First-principles data

At the DFT (r2SCAN) level, yttrium iron carbide (Y2Fe2C3) (C2/m) shows a shear modulus of 82.5 GPa, a Young's modulus of 204 GPa, a Poisson ratio of 0.23, a density of 6.23 g/cm³, a hydrostatic bulk modulus of 125 GPa and a universal anisotropy index of 0.33.

According to r²SCAN+rVV10, Ca9Bi3N2 (P-3m1) has a shear modulus of 34.0 GPa, a Young's modulus of 81.9 GPa, a Poisson ratio of 0.20, a density of 4.71 g/cm³, a hydrostatic bulk modulus of 46.2 GPa and a universal anisotropy index of 0.42.